BN (boron nitride) (space group F-43m), beryllium substitutional on boron complexed with a magnesium substitutional on boron, charge -1, spin 1/2, about Cs symmetry, nucleus: N with 3 B at 1.50 to 1.52 Å and 1 Mg at 1.85 Å, 2.96 Å from the atom with the most spin by HSE06 → principal ¹⁴N hyperfine value (smallest in size) -0.14 MHz, principal ¹⁴N hyperfine value (middle in size) -0.15 MHz, principal ¹⁴N hyperfine value (largest in size) 6.00 MHz, core-polarization part of the isotropic ¹⁴N hyperfine coupling -1.91 MHz
AlN (aluminum nitride), silicon substitutional on aluminum complexed with an aluminum vacancy defect, charge 0, spin 1, about C1 symmetry, nucleus: N with 3 Al at 1.86 to 1.89 Å, 3.51 Å from the atom with the most spin by HSE06 → principal ¹⁴N hyperfine value (smallest in size) -3.18 MHz, principal ¹⁴N hyperfine value (middle in size) -3.33 MHz, principal ¹⁴N hyperfine value (largest in size) 51.4 MHz, core-polarization part of the isotropic ¹⁴N hyperfine coupling -18.1 MHz
cubic yttria, nitrogen substitutional on oxygen complexed with a silicon substitutional on yttrium, charge +3, spin 1/2, on the Y site with 6 O at a mean 2.28 Å, about C1 symmetry, nucleus: N with 1 O at 1.38 Å, 1 Si at 1.81 Å and 1 Y at 2.48 Å, part of the defect and with the most spin by HSE06 → principal ¹⁴N hyperfine value (smallest in size) -4.99 MHz, principal ¹⁴N hyperfine value (middle in size) -6.88 MHz, principal ¹⁴N hyperfine value (largest in size) 110 MHz, core-polarization part of the isotropic ¹⁴N hyperfine coupling -38.5 MHz